Formula  Space group  System  Theory  Remark  Surface energy per unit area [J m-2]
Be2SnSiAs4(123) surface  I-4, No. 82  -  r2SCAN  may be polar  0.98
C15 HfW2(311) surface  -  -  r2SCAN  -  3.23
Cu3Sb2Te3  Pmmn  (401) surface  r2SCAN  -  0.38
ThZrBi(001) surface  I4/mmm, No. 139  -  r²SCAN+rVV10  -  1.21
Nb10Ge7  P-31m  (0001) surface  r2SCAN  -  1.78
CuVO4(001) surface  Imma, No. 74  -  r²SCAN+U+rVV10  -  0.33
Y2GeO5(10-1) surface  C2/c, No. 15  -  r2SCAN  -  1.01
Cu2O(001) surface  Ima2, No. 46  -  r²SCAN+U+rVV10  may be polar  1.37
Cu4BeSi2S7(130) surface  Cc, No. 9  -  r2SCAN  -  0.48
Sr2Sc2O5  C2/m  (40-1) surface  r2SCAN  perhaps lowered by a distortion  0.92
TiNb4S4(110) surface  I4/m, No. 87  -  r2SCAN  -  0.92
Ti3O(21-30) surface  P6_222, No. 180  -  r2SCAN  -  2.25